Q: What does PBE give for a two-dimensional (2D) nanosheet of TiZr2S4Se2?
A: The electron affinity χ is 5.40 eV.

Q: What does RPBE give for a two-dimensional (2D) nanosheet of tungsten disulfide (WS2)?
A: The electron affinity χ is 3.86 eV.

Q: What does LAK give for a two-dimensional (2D) nanosheet of antimony telluride (Sb2Te3)?
A: The electron affinity χ is 3.98 eV.

Task: estimate the r²SCAN result for a two-dimensional (2D) nanosheet of Sc2SeTe2.
Answer: electron affinity χ 4.71 eV

Q: What does PW91 give for a two-dimensional (2D) nanosheet of HfPt2SSe5 (+1% uniaxial strain along a shortest lattice vector) (remark: doubtful)?
A: The electron affinity χ is 4.78 eV.

Q: What does HSE06@PBE give for a two-dimensional (2D) nanosheet of Sn3S4Se2 (remark: doubtful)?
A: The electron affinity χ is 4.82 eV.

Task: estimate the r²SCAN result for a sheet of Al2SeS.
Answer: electron affinity χ 3.92 eV

Q: What does rSCAN give for a sheet of In3Se2S (remark: doubtful)?
A: The electron affinity χ is 4.44 eV.

Task: estimate the PBE+SOC result for a sheet of Ga2SeS (+2% biaxial strain in its plane).
Answer: electron affinity χ 4.28 eV

Q: What does PBE+D3(BJ) give for a two-dimensional (2D) nanosheet of ordered Bi2S1.5Te1.5 (+0.8% biaxial strain in its plane)?
A: The electron affinity χ is 5.05 eV.

Task: estimate the HSE06 result for a two-dimensional (2D) nanosheet of platinum disulfide (PtS2).
Answer: electron affinity χ 4.33 eV

Task: estimate the PBEsol result for a two-dimensional (2D) nanosheet of Ge2SbScSe5 (+1% biaxial strain in its plane) (remark: doubtful).
Answer: electron affinity χ 4.31 eV

Task: estimate the HSE06@PBE result for a two-dimensional (2D) nanosheet of indium monoselenide (InSe).
Answer: electron affinity χ 3.36 eV

Task: estimate the PBEsol result for a sheet of In8Te2Se5S.
Answer: electron affinity χ 4.26 eV

Q: What does HSE06 give for a sheet of PtSe2?
A: The electron affinity χ is 4.27 eV.

Q: What does HSE06 give for a sheet of CdNi2Cl6 (on the lattice of MnNi2Cl6)?
A: The electron affinity χ is 3.85 eV.